Computed values

[r²SCAN] orthorhombic Ag2 Cd1 Fe2 S5 (Cmc2_1): calculated Eg (direct) = 0.84 eV
[r²SCAN] rhombohedral potassium magnesium carbonate (R-3m): ΔHf = -2.06 eV/atom